Mg2GeSe4 in Fd-3m, No. 227 by DFT (r2SCAN) => average volume per atom 23.0 A^3/atom
Zn2Ca2Sr in P4/mbm, No. 127 by revTPSS => average DOS within approximately ±0.4 eV of the Fermi level 0.771 states/eV per atom
Ti3VC3N in R3m, No. 160 by PET-OMAD-S (machine-learned potential) => average volume per atom 9.4 A^3/atom
AlB3P4 in R3m, No. 160, N_P center (site 3 of 4), sublattice concentration 1/16 by r2SCAN+D3(BJ) => calculated largest energy gap near the Fermi level 0.572 eV, calculated gap between the highest occupied and lowest unoccupied levels 0.572 eV
Ni3CoFe3(11-20) in R3m, No. 160, thickness t = 4.9 Å by DFT (PBEsol) => mean nearest-neighbour distance 2.361 angstrom, film thickness (nucleus to nucleus) 3.784 angstrom, minimum nearest-neighbour distance 2.314 angstrom
GaAlSb2 in P-4m2, neutral Sb vacancy (next to 4 Ga), 48-atom cell, from the pure elements by r2SCAN+D3(BJ)-ATM+SOC (remark: doubtful: it includes the strain energy of another functional's geometry) => E_f 3.53 eV
W2TaTi in F-43m, No. 216, neutral V_W center (next to 4 Ti and 4 W), cell size N_atoms = 32 by hybrid DFT (HSE06) => average DOS within approximately ±0.4 eV of the Fermi level 0.890 states/eV per atom
Al4CuRu3 in P4/mmm, No. 123, Zn_Al center, x_Zn = 6.25% by hybrid DFT (HSE06) => average DOS within approximately ±0.4 eV of the Fermi level 0.274 states/eV per atom
Nb2TaC2 in R-3m, No. 166 by PET-OMat-S (machine-learned potential) => B_0 243 GPa
ordered Hf0.5Zr0.5O2(1 1 0) in I41/amd, No. 141, thickness t = 7.1 Å by hybrid DFT (HSE06) => calculated direct gap E_g,dir 4.868 eV
MoCu2Al6 in P-3m1, neutral Cu-on-Mo antisite, 36-atom cell by DFT (PBEsol) => average DOS within approximately ±0.4 eV of the Fermi level 0.392 states/eV per atom
BiSnCs(10-10) in P63mc, No. 186, thickness t = 4.0 Å by hybrid DFT (HSE06) => E_vac − E_VBM 4.08 eV
ScYCS in P63mc, No. 186 by DFT (PBEsol) => lowest zone-centre optic mode frequency (negative when imaginary) 83.12 cm⁻¹
In3ScCa2O8 in Cm, No. 8 by hybrid DFT (HSE06) => density 5.707 g/cm^3, mean nearest-neighbour distance 2.148 angstrom, a-axis lattice constant 10.47 angstrom, unit-cell edge length b 3.174 angstrom, lattice constant c 10.46 angstrom, angle between the a and c axes of the conventional cell 90.03 °
Y2RhSi2 in C2/m, Pt substituting for Rh, 1 in 6 by r2SCAN-L => average DOS within approximately ±0.4 eV of the Fermi level 0.601 states/eV per atom
2H-NbS2, Ge_Nb center, sublattice concentration 1/8 by rVV10 => average DOS within approximately ±0.4 eV of the Fermi level 0.662 states/eV per atom
NiNbSi in Pnma, No. 62 by WC => average volume per atom 13.3 A^3/atom
RuCrMo2N4(11-20) in P3m1, No. 156, thickness t = 7.0 Å by DFT (LDA) => calculated band-gap energy 0.00 eV
B-Ta2O5 in C2/c, Mo substituting for Ta, 25% Mo by evGW@r2SCAN (remark: doubtful) => calculated largest energy gap near the Fermi level 2.071 eV [experimental value: undoped Ta2O5 (phase not stated): band gap 3.9 eV]
Mn6CN2 in P-31m, neutral N interstitial, 27-atom cell by OFR2 => average DOS within approximately ±0.4 eV of the Fermi level 0.591 states/eV per atom, degree of spin polarisation around E_F -4.42 %, total spin magnetic moment of the cell 39.12 μB, largest atomic spin magnetic moment 2.377 μB
Cu2SiSe4 in I-42m, No. 121, neutral Cu_Si center, cell size N_atoms = 35 by r2SCAN+D4 => average DOS within approximately ±0.4 eV of the Fermi level 0.685 states/eV per atom
PtCs4O4 in I4/m, No. 87 by DFT (PBEsol) => average volume per atom 23.7 A^3/atom
Mo3Ta in P4/mmm, No. 123, neutral V_Mo center (site 3 of 4), cell size N_atoms = 32 by DFT (r2SCAN) => mean radial shift ⟨Δr⟩ of the defect's first neighbours (negative if inward) -0.019 angstrom, largest atomic shift in the host crystal 0.041 angstrom
BiPt2Te3 in P-3m1, No. 164, In_Bi center, sublattice concentration 1/6 by hybrid DFT (HSE06) => average DOS within approximately ±0.4 eV of the Fermi level 0.314 states/eV per atom